Computed values

A 2D sheet of WMo$_3$S$_8$ was studied in r2SCAN meta-GGA, where its m$_e$* equals 0.40 m₀.